Calculated properties

cubic Pa2Co2O7 in Fd-3m, cubic was studied in r2SCAN+U, where its net magnetization equals 0.00 Bohr magnetons per atom.
Within r²SCAN, orthorhombic Al3PSe3 in C2221, orthorhombic is found to have a net magnetization of 0.00 Bohr magnetons per atom.